DFT results

Within PBEsol, rhombohedral SnGe11Si2 in No. 160 is found to have a volume of 23 A^3/atom.